First-principles data

- NaBiTeSe in R-3m: AMSET without the carriers' screening of phonons (r2SCAN's bands fitted to HSE06's, with spin-orbit coupling) AMSET hole drift mobility at T = 900 K 2 cm²/Vs, AMSET-calculated p-type power factor maximized over carrier concentration at 900 K 15.0 μW/(cm K²), AMSET thermopower at 900 K for 10¹⁹ cm⁻³ hole doping 605 μV/K, p-type zT_max at 900 K for an assumed κ_lat 1.01, hole mobility μh at 900 K along the second-highest-mobility axis (AMSET) 2 cm²/Vs, polar optical phonon scattering rate of holes in the pure crystal at 900 K 506.4 per ps
- trigonal CsCu3S2 in No. 164, temperature: 900, bands: hse06, carriers: holes, doping: 19: AMSET without the carriers' screening of phonons (r2SCAN's bands fitted to HSE06's, with spin-orbit coupling) AMSET hole drift mobility at T = 900 K 3 cm²/Vs, hole mobility μh at 900 K along the second-highest-mobility axis (AMSET) 4 cm²/Vs, Fröhlich scattering fraction for holes in the impurity-free crystal at 900 K 98 %, polar optical phonon scattering rate of holes in the pure crystal at 900 K 517.8 per ps, AMSET-calculated mobility at 900 K for a hole concentration of 10¹⁹ cm⁻³ 3 cm²/Vs, AMSET electrical conductivity at 900 K for a hole concentration of 10¹⁹ cm⁻³ 4 S/cm
- trigonal Y3Ag2AuTe6 in No. 157, temperature: 900, bands: hse06, carriers: holes, doping: 19: AMSET without the carriers' screening of phonons (r2SCAN's bands fitted to HSE06's, with spin-orbit coupling) AMSET hole drift mobility at T = 900 K 15 cm²/Vs, hole mobility μh at 900 K along the second-highest-mobility axis (AMSET) 13 cm²/Vs, Fröhlich scattering fraction for holes in the impurity-free crystal at 900 K 96 %, polar optical phonon scattering rate of holes in the pure crystal at 900 K 214.4 per ps, AMSET-calculated mobility at 900 K for a hole concentration of 10¹⁹ cm⁻³ 15 cm²/Vs, AMSET electrical conductivity at 900 K for a hole concentration of 10¹⁹ cm⁻³ 23 S/cm
- half-Heusler ZrRuTe, temperature: 900, bands: hse06, carriers: holes, doping: 19: AMSET without the carriers' screening of phonons (r2SCAN's bands fitted to HSE06's, with spin-orbit coupling) AMSET hole drift mobility at T = 900 K 14 cm²/Vs, hole mobility μh at 900 K along the second-highest-mobility axis (AMSET) 14 cm²/Vs, Fröhlich scattering fraction for holes in the impurity-free crystal at 900 K 93 %, polar optical phonon scattering rate of holes in the pure crystal at 900 K 136.5 per ps, AMSET-calculated mobility at 900 K for a hole concentration of 10¹⁹ cm⁻³ 14 cm²/Vs, AMSET electrical conductivity at 900 K for a hole concentration of 10¹⁹ cm⁻³ 22 S/cm